First-principles data

formula  space group  case  functional  remark  energy of formation [eV/atom]
GeSe₃  P2₁/m, no. 11  -  rev-vdW-DF2  -  -0.1
MgScNO  Pbcm  -  DFT (PBEsol)  -  -2.3
Al₄PtNiIr₄Mn₂Nb₄  I-42m, no. 121  -  DFT (PBEsol)  -  -0.5
Pd₅Co₃  P4/mmm, no. 123  -  MACE-MPA-0 (machine-learned potential)  -  0.0
NbHfPbNaO₆  F-43m, no. 216  -  SevenNet-l3i5+D3(BJ) (machine-learned potential)  -  -2.5
SnAl2GeP4  Amm2  Amm2 order with 0% unlike pairs  OFR2  doubtful: it includes the strain energy of another functional's geometry  -0.2
VNi5Cu2  I4/mmm  -  MACE-MPA-0 (machine-learned potential)  -  -0.1
Ni₂FeTa  P4/mmm, no. 123  -  RPA@PBEsol  doubtful: it includes the strain energy of another functional's geometry  -0.2
Al₂Ga₃As₄Sb  Cm, no. 8  -  r2SCAN meta-GGA  -  -0.5
TlCs₂PO₄  Imm2, no. 44  -  SCAN  -  -2.2
NbMoSe4  Pmmn  -  rVV10  -  -0.7
Be₃MgS₃Se  Pmm2, no. 25  -  DFT (PBEsol)  -  -1.1